formula, symmetry, functional, offset of the lowest direct bandgap above the fundamental bandgap (HSE06 hybrid functional with spin–orbit interaction) [eV], Eg(HSE06) − Eg(HSE06+SOC) [eV]
Tl3BiO3, P213, HSE06 with spin-orbit coupling, 0.03, 0.10
orthorhombic AgHg2GaS4 (silver mercury gallium sulfide), Pmn2_1, HSE06 with spin-orbit coupling, 0.00, 0.01